SrIr4Ge6 in I-42m / DFT (r2SCAN) / density ρ: 10.77 g/cc / energy above the convex hull of competing phases: 10 meV per atom / cohesive energy per atom: 5.34 eV atom⁻¹ / Fermi-level density of states: 0.16 per eV per atom
Hf₂YN₃ in P6₃mc, (101̄2) slab / DFT (r2SCAN) / specific surface energy: 2.03 J/m²